DFT results

Within r2SCAN, Ir3Zn7 [C2/m] is found to have an optical reflectivity R at 450 nm of 43 %, an optical reflectivity R at 550 nm of 50 %, an optical reflectivity R at 633 nm of 55 % and an optical reflectivity R at 650 nm of 56 %.
Mg14SiBi [Amm2] was studied in r2SCAN, where its optical reflectivity R at 450 nm equals 85 %, its optical reflectivity R at 550 nm equals 85 %, its optical reflectivity R at 633 nm equals 85 % and its optical reflectivity R at 650 nm equals 85 %.
Ga₅Co₂Y [Immm, no. 71] was studied in r2SCAN, where its optical reflectivity R at 450 nm equals 49 %, its optical reflectivity R at 550 nm equals 45 %, its optical reflectivity R at 633 nm equals 50 % and its optical reflectivity R at 650 nm equals 50 %.
Within r2SCAN, AlPd₂Sc₂ [Immm, no. 71] is found to have an optical reflectivity R at 450 nm of 39 %, an optical reflectivity R at 550 nm of 44 %, an optical reflectivity R at 633 nm of 56 % and an optical reflectivity R at 650 nm of 58 %.
Al₅Pt₂Sr [Immm, no. 71] was studied in r2SCAN, where its optical reflectivity R at 450 nm equals 53 %, its optical reflectivity R at 550 nm equals 50 %, its optical reflectivity R at 633 nm equals 55 % and its optical reflectivity R at 650 nm equals 57 %.
Sn₂Pd₅La [Immm, no. 71] was studied in r2SCAN, where its optical reflectivity R at 450 nm equals 46 %, its optical reflectivity R at 550 nm equals 49 %, its optical reflectivity R at 633 nm equals 49 % and its optical reflectivity R at 650 nm equals 50 %.
BaY2In3 [P4/mmm] was studied in r2SCAN, where its optical reflectivity R at 450 nm equals 55 %, its optical reflectivity R at 550 nm equals 57 %, its optical reflectivity R at 633 nm equals 56 % and its optical reflectivity R at 650 nm equals 56 %.
Within r²SCAN+rVV10, Sr2LaIr [Amm2] is found to have an optical reflectivity R at 450 nm of 50 %, an optical reflectivity R at 550 nm of 53 %, an optical reflectivity R at 633 nm of 55 % and an optical reflectivity R at 650 nm of 54 %.
AlRh₃Mg₂ [Cmmm, no. 65] was studied in r2SCAN, where its optical reflectivity R at 450 nm equals 50 %, its optical reflectivity R at 550 nm equals 54 %, its optical reflectivity R at 633 nm equals 54 % and its optical reflectivity R at 650 nm equals 54 %.
ScNi2B2 [I4/mmm] was studied in r2SCAN, where its optical reflectivity R at 450 nm equals 51 %, its optical reflectivity R at 550 nm equals 58 %, its optical reflectivity R at 633 nm equals 65 % and its optical reflectivity R at 650 nm equals 67 %.
GaZn₂Y₂ [C2/m, no. 12] was studied in r2SCAN, where its optical reflectivity R at 450 nm equals 43 %, its optical reflectivity R at 550 nm equals 49 %, its optical reflectivity R at 633 nm equals 55 % and its optical reflectivity R at 650 nm equals 56 %.
Zr6IrPt [I4/mmm] was studied in r2SCAN, where its optical reflectivity R at 450 nm equals 55 %, its optical reflectivity R at 550 nm equals 62 %, its optical reflectivity R at 633 nm equals 67 % and its optical reflectivity R at 650 nm equals 67 %.
Zr2CoCu [Fm-3m] was studied in r2SCAN, where its optical reflectivity R at 450 nm equals 41 %, its optical reflectivity R at 550 nm equals 45 %, its optical reflectivity R at 633 nm equals 49 % and its optical reflectivity R at 650 nm equals 51 %.
CuPdNb [P-6m2, no. 187] was studied in r2SCAN, where its optical reflectivity R at 450 nm equals 63 %, its optical reflectivity R at 550 nm equals 55 %, its optical reflectivity R at 633 nm equals 54 % and its optical reflectivity R at 650 nm equals 56 %.
CaMg2Au4Ga [R-3m] was studied in r2SCAN, where its optical reflectivity R at 450 nm equals 75 %, its optical reflectivity R at 550 nm equals 68 %, its optical reflectivity R at 633 nm equals 66 % and its optical reflectivity R at 650 nm equals 67 %.
Within r2SCAN, CaPdSi3 [I4mm] is found to have an optical reflectivity R at 450 nm of 53 %, an optical reflectivity R at 550 nm of 46 %, an optical reflectivity R at 633 nm of 47 % and an optical reflectivity R at 650 nm of 47 %.